{"formula": "silicon-I", "case": "Cl_{Si}, charge +2, spin 1/2, about C2v symmetry, nucleus: Si with 4 Si at 2.35 to 2.36 Å, 5.68 Å from the atom with the most spin, mean of 4 alike", "xc": "r2SCAN on HSE06 geometries", "Voronoi atomic spin population ρ [electrons]": 0.010}
{"formula": "OH-terminated amorphous HfO2 (6.7 OH nm⁻²)", "case": "(cyclopentadienyl)tris(dimethylamido)hafnium adsorbed on a full inhibitor layer of methanesulfonic acid (bound by MeSO3H + OH* → CH3SO3* + H2O; 4.2 per nm²), less one molecule per cell,, cell footprint 1.19 nm²", "xc": "r2SCAN+rVV10", "remark": "one patch of a glass that a learned potential made; the reference layer relaxed to a lower form", "minimum N(molecule)–H(inhibitor) distance [Å]": 2.31, "precursor Hf height above the top non-hydrogen atom of the undisturbed layer [Å]": 1.6, "Q_Bader(adsorbate) [e]": 0.03}